DFT results

When Ba$_{3}$GeSi$_{2}$O$_{9}$ (Cm) is calculated with r2SCAN meta-GGA, the crystal density is 4.37 g/cc, the decomposition energy (negative if stable) is 32 meV atom⁻¹ and the cohesion energy is 5.95 eV per atom.
We ran r2SCAN meta-GGA on Li$_{2}$CaMgN$_{2}$ (P2$_{1}$/m) and found that its crystal density is 2.41 g/cc, its decomposition energy (negative if stable) is 37 meV atom⁻¹ and its cohesion energy is 3.50 eV per atom.
When LiBaSrPt3 (R3m) is calculated with r2SCAN+rVV10, the crystal density is 11.13 g/cc, the decomposition energy (negative if stable) is 43 meV atom⁻¹ and the density of states at the Fermi level is 0.62 per eV per atom.
We ran r2SCAN+U on RbCoO$_{2}$ (I$\bar{4}$2d) and found that its crystal density is 4.56 g/cc and its decomposition energy (negative if stable) is -9 meV atom⁻¹. As measured, RbCoO2 (orthorhombic, Pbca) has a density of 4.46 g/cm³ (powder, directly measured, not X-ray density).
When Y$_{3}$Pt$_{2}$Si (Pnma) is calculated with r2SCAN meta-GGA, the crystal density is 8.49 g/cc, the decomposition energy (negative if stable) is 32 meV atom⁻¹, the cohesion energy is 5.90 eV per atom and the density of states at the Fermi level is 0.71 per eV per atom.
When NO$_{2}$ (P2$_{1}$/m) is calculated with r2SCAN+D4, the crystal density is 1.91 g/cc. In experiments on NO2 (solid, Im-3), the density is 1.979 g/cm³ (78 K).
When Ir2BeSi (Fm-3m) is calculated with r2SCAN meta-GGA, the crystal density is 14.80 g/cc, the decomposition energy (negative if stable) is 63 meV atom⁻¹, the cohesion energy is 6.36 eV per atom and the density of states at the Fermi level is 0.27 per eV per atom.
We ran r2SCAN meta-GGA on Co2Si (Pnma) and found that its crystal density is 7.74 g/cc, its cohesion energy is 5.02 eV per atom and its density of states at the Fermi level is 0.47 per eV per atom. As measured, it has a density of 7.28 g/cm³ (C37).
When Ta$_{5}$NiGa$_{3}$ (P6$_{3}$/mcm) is calculated with r2SCAN+rVV10, the crystal density is 13.71 g/cc, the decomposition energy (negative if stable) is 90 meV atom⁻¹, the cohesion energy is 6.47 eV per atom and the density of states at the Fermi level is 0.59 per eV per atom.
When Ba$_{4}$Mo$_{13}$O$_{14}$N$_{7}$ (P4/mmm) is calculated with r2SCAN meta-GGA, the crystal density is 7.46 g/cc, the decomposition energy (negative if stable) is 32 meV atom⁻¹, the cohesion energy is 5.81 eV per atom and the density of states at the Fermi level is 0.37 per eV per atom.
When LiReMn2H6 (R-3) is calculated with r2SCAN+rVV10, the crystal density is 6.54 g/cc and the cohesion energy is 3.19 eV per atom.
When Yb4Sb2O (I4/mmm) is calculated with r2SCAN+rVV10, the crystal density is 9.34 g/cc, the decomposition energy (negative if stable) is -41 meV atom⁻¹, the cohesion energy is 4.32 eV per atom and the density of states at the Fermi level is 0.13 per eV per atom.
We ran r2SCAN+U on CsNi$_{4}$F$_{12}$ (R3) and found that its crystal density is 3.90 g/cc and its decomposition energy (negative if stable) is -17 meV atom⁻¹.
When CuSO$_{4}$·H$_{2}$O (P$\bar{1}$) is calculated with DFT (PBE), the crystal density is 3.11 g/cc, the decomposition energy (negative if stable) is 6 meV atom⁻¹ and the cohesion energy is 4.02 eV per atom.
We ran r2SCAN+rVV10 on HgAu$_{2}$Se$_{2}$ (P4$_{1}$2$_{1}$2) and found that its crystal density is 9.74 g/cc, its decomposition energy (negative if stable) is 51 meV atom⁻¹ and its cohesion energy is 2.84 eV per atom.
We ran DFT (PBE) on Hf$_{4}$Os$_{7}$Si$_{6}$ (Im$\bar{3}$m) and found that its crystal density is 14.03 g/cc, its decomposition energy (negative if stable) is 25 meV atom⁻¹, its cohesion energy is 7.23 eV per atom and its density of states at the Fermi level is 0.19 per eV per atom.